First-principles data

Crystal, Space group, Functional, Bulk modulus B [GPa]
BaSi6N8, Imm2, r2SCAN+rVV10, 174
Ba2Rh3Sn, R-3m, r2SCAN+rVV10, 93